When EtOH adsorbed on Ir(111), with a quarter layer of O in fcc hollows (2×2) (coverage 0.98 per nm², intact) is calculated with r²SCAN+rVV10, the shortest bond from adsorbate O to surface Ir is 2.21 Å, the shortest hydrogen bond (O-H···O, from the adsorbate's H to the acceptor) is 2.06 Å, the largest change in C-O bond length on adsorption is 0.037 Å and the largest change in O-H bond length on adsorption is 0.012 Å.